compound	symmetry	case	functional	remark	result
ordered CdS<sub>0.25</sub>Se<sub>0.5</sub>Te<sub>0.25</sub>	No. 115	-	TASK	-	harmonic average of the effective mass of holes over crystal directions 0.368 m_e
H5NCl2	Imm2	+1.8% shear strain between [010] and [001]	HSE06+D3	doubtful	harmonic average of the effective mass of holes over crystal directions 1.779 m_e
C<sub>10</sub>HgMn<sub>2</sub>O<sub>10</sub>	No. 2	1.5 GPa	r²SCAN	-	harmonic average of the effective mass of holes over crystal directions 3.203 m_e
C<sub>2</sub>HgN<sub>2</sub>	No. 122	-	HSE06+D3	-	harmonic average of the effective mass of holes over crystal directions 2.277 m_e
silicon diselenide (SiSe<sub>2</sub>)	No. 164	-	LDA	doubtful: the gap is so narrow that the bands may be inverted	harmonic average of the effective mass of holes over crystal directions 0.341 m_e
Ag<sub>2</sub>InF<sub>5</sub>	No. 63	+0.5% biaxial strain parallel to (010)	PBEsol	-	harmonic average of the effective mass of holes over crystal directions 3.179 m_e
CuVF6	R-3	-	GAM	doubtful	harmonic average of the effective mass of holes over crystal directions 1.671 m_e
PZO (PbZrO<sub>3</sub>)	No. 148	-	r²SCAN	-	harmonic average of the effective mass of holes over crystal directions 0.825 m_e
Cu<sub>3</sub>AgTiTe<sub>4</sub>	No. 23	-2.4% biaxial strain parallel to (001)	GLLB-SC	-	harmonic average of the effective mass of holes over crystal directions 0.777 m_e
La<sub>6</sub>UO<sub>12</sub>	No. 148	(0001) plane strained biaxially by +1.5%, remaining dimensions unchanged	r²SCAN	doubtful: two programs disagree under PBEsol	harmonic average of the effective mass of holes over crystal directions 3.460 m_e
Al4AsSb3	I-42m	-	vdW-DF-C09	-	harmonic average of the effective mass of holes over crystal directions 0.190 m_e; G<sub>VRH</sub> 30.86 GPa; modulus of elasticity (Hill average) 78.55 GPa; C<sub>11</sub> 85.66 GPa; C<sub>12</sub> 43.55 GPa
ferroelectric lithium niobate	No. 161	-	r²SCAN	-	harmonic average of the effective mass of holes over crystal directions 1.813 m_e
beta-GaS	P63/mmc	+4.5% shear strain between [11-20] and [1-100]	rev-vdW-DF2	-	harmonic average of the effective mass of holes over crystal directions 0.377 m_e; ΔE vs. the undeformed cell 5.583 meV atom⁻¹; τ<sub>shear</sub> 1.844 GPa
HfZr<sub>2</sub>S<sub>2</sub>Se<sub>4</sub>	No. 156	-	r2SCAN+D3(BJ)	-	harmonic average of the effective mass of holes over crystal directions 0.290 m_e; G<sub>VRH</sub> 24.93 GPa; modulus of elasticity (Hill average) 60.78 GPa; C<sub>11</sub> 129.8 GPa; C<sub>12</sub> 26.18 GPa
LiSb3O4Br2	Amm2	-1% biaxial strain in the (100) plane	r²SCAN	-	harmonic average of the effective mass of holes over crystal directions 0.833 m_e; ΔE vs. the undeformed cell 1.495 meV atom⁻¹; mean in-plane stress (negative in compression) -1.392 GPa
LaCuF<sub>6</sub>	No. 166	-	PBEsol	doubtful	harmonic average of the effective mass of holes over crystal directions 1.500 m_e
C<sub>16</sub>H<sub>6</sub>S<sub>6</sub>	No. 15	1.5 GPa	rVV10	-	harmonic average of the effective mass of holes over crystal directions 1.072 m_e
lutetium tantalate (LuTaO<sub>4</sub>)	No. 88	20 GPa	PBEsol	-	harmonic average of the effective mass of holes over crystal directions 1.784 m_e
CdCr2GeO6	R3	on the lattice of CdCr2SnO6	PBEsol	doubtful	harmonic average of the effective mass of holes over crystal directions 3.370 m_e
Lu<sub>2</sub>CCl<sub>2</sub>	No. 166	uniaxially strained by -1% along [1-100]	r²SCAN	-	harmonic average of the effective mass of holes over crystal directions 1.023 m_e
Ga<sub>2</sub>ScB<sub>3</sub>N<sub>6</sub>	No. 189	lattice fixed to that of Ga<sub>2</sub>AlB<sub>3</sub>N<sub>6</sub>	SCAN	doubtful	harmonic average of the effective mass of holes over crystal directions 0.943 m_e
Na<sub>2</sub>ZnMnCl<sub>6</sub>	No. 146	-	PBEsol	doubtful	harmonic average of the effective mass of holes over crystal directions 1.310 m_e
chlorogermane (GeH<sub>3</sub>Cl)	No. 36	4 GPa	r2SCAN+D3(BJ)	doubtful	harmonic average of the effective mass of holes over crystal directions 0.967 m_e
PbTaNO<sub>2</sub>	No. 74	-	BLYP	-	harmonic average of the effective mass of holes over crystal directions 0.343 m_e
ilmenite-type magnesium metagermanate	No. 148	uniaxially strained by -0.5% along [1-100]	r²SCAN	doubtful	harmonic average of the effective mass of holes over crystal directions 1.800 m_e
ScGaAl2O6	P-3m1	-	PBEsol	-	harmonic average of the effective mass of holes over crystal directions 0.864 m_e; G<sub>VRH</sub> 103.2 GPa; modulus of elasticity (Hill average) 266.0 GPa; C<sub>11</sub> 339.0 GPa; C<sub>12</sub> 173.8 GPa
Pb<sub>3</sub>Cd<sub>2</sub>S<sub>3</sub>Te<sub>2</sub>	No. 160	-	WC	-	harmonic average of the effective mass of holes over crystal directions 0.468 m_e
yttrium oxytelluride (Y<sub>2</sub>O<sub>2</sub>Te)	No. 139	(110) plane strained biaxially by +2%, remaining dimensions unchanged	EV93	-	harmonic average of the effective mass of holes over crystal directions 0.452 m_e
K<sub>2</sub>BaTa<sub>2</sub>O<sub>7</sub>	No. 139	lattice fixed to that of K<sub>2</sub>SrTa<sub>2</sub>O<sub>7</sub>	LDA	-	harmonic average of the effective mass of holes over crystal directions 1.474 m_e
Ga<sub>2</sub>Al<sub>2</sub>B<sub>3</sub>N<sub>7</sub>	No. 44	-	PBEsol	-	harmonic average of the effective mass of holes over crystal directions 0.820 m_e; G<sub>VRH</sub> 167.0 GPa; modulus of elasticity (Hill average) 411.2 GPa; ν (Hill average) 0.232; hardness (Vickers, empirical estimate) 25.21 GPa
NaInHfF<sub>6</sub>	No. 149	-	HSE06	doubtful	harmonic average of the effective mass of holes over crystal directions 2.010 m_e
ZrSn<sub>2</sub>S<sub>3</sub>Se<sub>3</sub>	No. 146	-	r2SCAN+rVV10	-	harmonic average of the effective mass of holes over crystal directions 0.440 m_e